## tetragonal HfIrSb (space group P-42m, no. 111)
DFT (PBEsol) results
enthalpy of formation: -0.64 eV/atom

## HfZr3Mo2Ge4 (space group Amm2)
DFT (PBEsol) results
enthalpy of formation: -0.74 eV/atom

## triclinic C16H11ITe (space group P1, no. 1)
rVV10 results
enthalpy of formation: -0.01 eV/atom

## W3VS8 (space group P-6m2)
r2SCAN+rVV10 results
remark: doubtful: it includes the strain energy of another functional's geometry
enthalpy of formation: -1.01 eV/atom

## monoclinic AgS2O5 (space group C2/c, no. 15)
DFT (LDA) results
remark: doubtful: it includes the strain energy of another functional's geometry
enthalpy of formation: -1.11 eV/atom

## UFe2P2 (space group P4/nmm)
DFT (PBEsol) results
enthalpy of formation: -0.90 eV/atom

## rhombohedral BaCa2Zn2CdSn (space group R3m, no. 160)
hybrid DFT (HSE06) results
enthalpy of formation: -0.34 eV/atom

## monoclinic C6H18Br2N2Pd (space group C2/m, no. 12)
r2SCAN+rVV10 results
enthalpy of formation: -0.31 eV/atom

## orthorhombic CsPo (space group Pbam, no. 55)
DFT (PBEsol) results
enthalpy of formation: -0.74 eV/atom

## tetragonal MnIn (space group P4/mmm, no. 123)
MACE-MPA-0 (machine-learned potential) results
enthalpy of formation: 0.18 eV/atom

## monoclinic MgHg2Te3 (space group Cc, no. 9)
hybrid DFT (HSE06) results
enthalpy of formation: -0.52 eV/atom

## CoPt3Mn4 (space group C2/m)
DFT (PBEsol) results
remark: not the ground state
enthalpy of formation: 0.04 eV/atom

## rhombohedral NaNiO2
DFT (r2SCAN) results
enthalpy of formation: -1.42 eV/atom

## hexagonal Zr5Sn4 (space group P63/mcm, no. 193)
PET-MAD-S 1.6 (machine-learned potential) results
enthalpy of formation: -0.66 eV/atom

## tetragonal Sr2TaO4 (space group I4/mmm, no. 139)
RPA@r2SCAN results
enthalpy of formation: -3.04 eV/atom

## GeMoSe3Te (space group Pm)
SOGGA11 results
remark: doubtful: it includes the strain energy of another functional's geometry
enthalpy of formation: -0.08 eV/atom

## orthorhombic CaMgF4 (space group Cmcm, no. 63)
vdW-DF2 results
enthalpy of formation: -4.10 eV/atom

## triclinic ordered LaTa0.5Nb0.5O4 (space group P-1, no. 2)
MACE-MPA-0 (machine-learned potential) results
enthalpy of formation: -3.35 eV/atom

## tetragonal PbTa7O9 (space group P4/mmm, no. 123)
hybrid DFT (HSE06) results
enthalpy of formation: -2.08 eV/atom

## SrAu3Ga (space group I4mm)
DFT (PBEsol) results
enthalpy of formation: -0.53 eV/atom

## tetragonal SrAuBi (space group P4/nmm, no. 129)
DFT (r2SCAN) results
enthalpy of formation: -0.72 eV/atom

## tetragonal Co2PtPdSi2 (space group P-4m2, no. 115)
DFT (PBEsol) results
enthalpy of formation: -0.50 eV/atom

## monoclinic Zr6P3Se4S2 (space group C2/m, no. 12)
rev-vdW-DF2 results
enthalpy of formation: -1.47 eV/atom

## rhombohedral Mg2PdCu3 (space group R-3m, no. 166)
DFT (PBEsol) results
enthalpy of formation: -0.28 eV/atom